A surface W atom (bonded to 10 W, and to Co of the adsorbate; level with the adsorbate-free surface's top heavy atom; one of 3 alike) beside the adsorbed product of the step Co(C5H5)(CO)* → Co(C5H5)* + CO* (earlier: CoCp(CO)2 dissociates at its bond to CO) on pristine W(110) (coverage 0.88 per nm²) was studied in r2SCAN ΔSCF on r2SCAN+rVV10 geometries (remark: its lab check passed, but had no case like this; the product may have lower forms), where its core-level W 4f7/2 binding energy (from the Fermi level, calibrated to one measured line) equals 31.18 eV, its core-level W 4f7/2 binding-energy shift (relative to the substrate's own line) equals -0.21 eV, its initial-state part of the W 4f7/2 shift (relative to the substrate's own line) equals -0.04 eV and its final-state (screening) part of the W 4f7/2 shift (relative to the substrate's own line) equals -0.17 eV.